## reaction Al(CH$_3$)$_2$* + CuI* → Al(CH$_3$)$_2$I* + Cu* on the Al-terminated θ-CuAl$_2$(001) surface
harmonic transition-state theory on rev-vdW-DF2 results
remark: this method missed its lab check on barriers
log10(k$_f$/s⁻¹) at 200 °C, per site at unit coverages: 5.4
log10(k$_f$/s⁻¹) at 300 °C, per site at unit coverages: 6.6
log10(k$_f$/s⁻¹) at 400 °C, per site at unit coverages: 7.4

## MoF$_6$* + SiCl$_3$* → MoF$_5$* + SiCl$_3$F* step on the (112) surface of tetragonal MoSi$_2$ with Si termination
harmonic transition-state theory on rev-vdW-DF2 results
remark: this method missed its lab check on barriers; the path may rise further; only an estimate, as no saddle converged; further bonds break past the saddle
log10(k$_f$/s⁻¹) at 200 °C, per site at unit coverages: 5.3
log10(k$_f$/s⁻¹) at 300 °C, per site at unit coverages: 6.3
log10(k$_f$/s⁻¹) at 400 °C, per site at unit coverages: 7.0
common logarithm of the rate constant of the back reaction in s⁻¹ per site, at 300 °C and unit coverages: 7.3

## WO* dissociation to W* and O* on the W(110) surface
harmonic transition-state theory on rev-vdW-DF2 results
remark: this method missed its lab check on barriers
log10(k$_1$/s⁻¹), forward step, T = 200 °C: 4.3
log10(k$_1$/s⁻¹), forward step, T = 300 °C: 5.7
log10(k$_1$/s⁻¹), forward step, T = 400 °C: 6.7
common logarithm of the rate constant of the back reaction in s⁻¹ per site, at 300 °C and unit coverages: 0.8

## CH$_2$C(O)CHC(CH)O* fragmentation step giving CH$_2$C(O)CHCO* + CH* on an Rh(111) slab
harmonic transition-state theory on optB88-vdW//rev-vdW-DF2 results
remark: the same calculation in rev-vdW-DF2 missed its lab check on barriers
log10(k$_1$/s⁻¹), forward step, T = 200 °C: 7.0
log10(k$_1$/s⁻¹), forward step, T = 300 °C: 8.1
log10(k$_1$/s⁻¹), forward step, T = 400 °C: 8.8
common logarithm of the rate constant of the back reaction in s⁻¹ per site, at 300 °C and unit coverages: 2.9